Simulation summary

monoclinic Bi2SSeI2 (Pm), two-dimensional structure, 2 layers by r2SCAN+D3(BJ) → calculated band gap 1.8 eV
AuCu5Sn6 (P-3m1), Sb substituting for Sn (site 2 of 3), 5.56% Sb by optB88-vdW → density of states within about 0.4 eV of the Fermi level 0.369 states/eV per atom
orthorhombic MoWSe2Te2 (Pmm2) by r2SCAN+D3(BJ) → lattice constant a 3.419 Å, lattice constant b 13.71 Å, lattice constant c 5.906 Å
monoclinic Hg3ZnSe4 (Cm) by HSE06 → hole mass (harmonic mean over directions) 0.104 m_e, energy of mixing from ZnSe and HgSe in the P63mc structure 15.81 meV/atom
Mg3ZnO4 (P4/nmm), F substituting for O (site 1 of 4), 6.25% F by HSE06 (remark: doubtful: the k-mesh, or the interpolation on it, may be too coarse) → calculated widest gap near the Fermi level 3.114 eV
monoclinic Mo4S2Te3Se3 (Pm) by r2SCAN+rVV10 → formation energy -0.6 eV per atom
rhombohedral BaNa4As2 (R-3m) by HSE06 → volume 27 Å³ per atom
rocksalt ScSe (Fm-3m), substitutional Na on the Sc site, 1 in 16 by HSE06 → density of states within about 0.4 eV of the Fermi level 0.433 states/eV per atom
monoclinic RbSb(010) surface (P21/c), 17.9 Å film by WC (remark: doubtful: it includes the strain energy of another functional's geometry) → surface energy 0.4 J/m²
monoclinic Ag2GeS3(010) surface (Cc), 18.1 Å film by r2SCAN → mean distance to the nearest neighbour 2.299 Å, distance between the film's outermost nuclei 17.26 Å, shortest distance between two atoms 2.150 Å
Pt5AuZn2 (Pbam), neutral Au vacancy, 32-atom cell, from the pure elements by r2SCAN → formation energy 1.1 eV
wurtzite BP (P63mc), substitutional Hg on the B site, 1 in 36 by r2SCAN → calculated widest gap near the Fermi level 0.759 eV, calculated gap between filled and empty levels 0.000 eV [experiment: undoped BP (F-43m): band gap = 2.0 eV (298 K)]
orthorhombic TiZr2HfN2(010) surface (Amm2), 11.4 Å film by PBEsol → surface energy 2.4 J/m²
cubic SnSrF6(001) surface (Fm-3m), 17.5 Å film by HISS+SOC → electron affinity 3.0 eV
CoNiCu3 (R3m) by HSE06 → density of states within about 0.2 eV of the Fermi level 0.259 states/eV per atom, spin polarisation near the Fermi level -18.60 %, largest spin moment on one atom 2.113 μB
ZnB2CrO6 (R-3), neutral Zn-on-Cr antisite, 40-atom cell by HSEsol → net spin moment of the cell 4 μB, largest spin moment on one atom 1.795 μB
InGa3Se3S, Zn substituting for Ga (next to 1 In, 1 S and 2 Se) in a sheet, 1 in 12 by r2SCAN+rVV10 → net spin moment of the cell 1 μB, largest spin moment on one atom 0.138 μB
tetragonal ZrCo2Si2 (I4/mmm), substitutional Ge on the Si site, 1 in 10 by PBEsol → density of states within about 0.4 eV of the Fermi level 0.582 states/eV per atom
orthorhombic AlNiCoZrY (Pmm2) by BEEF-vdW → calculated band gap 0.0 eV
tetragonal CoIrGe4 (P4/mmm), substitutional In on the Ir site, 1 in 4 by r2SCAN → density of states within about 0.4 eV of the Fermi level 0.364 states/eV per atom
tetragonal CuCo3Sc4 (P4/mmm) by r2SCAN → density of states within about 0.4 eV of the Fermi level 0.480 states/eV per atom, spin polarisation near the Fermi level 8.06 %, largest spin moment on one atom 1.055 μB
rhombohedral LaCsSTe(11-20) surface (R3m), 6.7 Å film by HISS → calculated band gap 2.4 eV
rhombohedral MnPbAg2Cl6 (R-3) by r2SCAN → lattice constant a 6.772 Å, lattice constant c 19.66 Å
orthorhombic Pt2Nb2Ca (Fmmm) by r2SCAN → density of states within about 0.4 eV of the Fermi level 0.864 states/eV per atom, shear modulus (Hill average) 24.29 GPa, Young's modulus (Hill average) 68.63 GPa, Poisson's ratio (Hill average) 0.413, longitudinal speed of sound in a polycrystal 4.087 km/s, transverse speed of sound in a polycrystal 1.575 km/s